Computed values

In the lab, Pt2Si (I4/mmm) shows a work function of 5.6 eV (approximate mid-value of reported values). At the LDA level, the (10-10) surface plane of Pt2Si [No. 189] (22.5 Å thick layer) shows a WF of 5.21 eV.
Experiment gives Sb (R-3m) a work function of 4.55 eV (polycrystal, preferred literature value). At the PW91 level, the (11-20) surface plane of gray antimony (Sb) (19.5 Å thick layer) shows a WF of 4.41 eV.
At the r2SCAN level, the (100) surface plane of Ga3Ta2 [No. 83] (22.1 Å thick layer) shows a WF of 4.25 eV.
According to PBEsol, the (0001) surface plane of W2Ti [No. 164] (11.0 Å thick layer) has a WF of 4.13 eV.
According to PBE, the (100) surface plane of Cu2Pd5 [No. 12] (16.4 Å thick layer) has a WF of 4.88 eV.
According to PBE, an iodine dopant on a sulfur site in a sheet of HfSSe (dopant: I, 25%) (remark: doubtful) has a WF of 4.46 eV.
At the PBE level, the (010) surface plane of Ta3CN2 [No. 44] (4.5 Å thick layer) shows a WF of 4.71 eV.
At the PBE level, a (110) film of AuMg (about 9 Å thick, with Cu for the outermost Au) shows a WF of 3.50 eV.